Computed values

When Nb on Hf's site next to Sc on Hf's site in monoclinic HfO2 (P21/c) (charge -1, spin 1/2, about C1 symmetry, nucleus: O with 1 Nb at 1.96 Å, 1 Hf at 2.10 Å and 1 Sc at 2.10 Å, 1.96 Å from the atom with the most spin) is calculated with DD-PBE0 on HSE06 geometries, the isotropic hyperfine parameter a for ¹⁷O is 3.96 MHz, the anisotropic ¹⁷O hyperfine coupling constant b (A∥ = a + 2b) is -4.65 MHz, the ¹⁷O nuclear quadrupole coupling e²Qq/h is 1.68 MHz and the integrated spin magnetization in the atom's Voronoi volume is 0.028 electrons.